When Ag2ZrSiO5 (space group No. 52) is calculated with r²SCAN, the magnetization M is 0.00 μ_B/atom.
When BaAgInSe3 (space group No. 63) is calculated with r²SCAN+rVV10, the magnetization M is 0.00 μ_B/atom.